First-principles data

[r²SCAN] BaMgIn₂Ga [I-4m2, no. 119] (remark: metallic, and in good metals electrons carry most of the heat): ratio of bulk to shear moduli (K/G) = 1.69, longitudinal wave speed c_L = 3.62 km/s, sound velocity v_T (shear mode) = 2.08 km/s, average speed of sound = 2.31 km/s, Debye temp. = 227 K, minimum phonon thermal conductivity = 0.47 W/m·K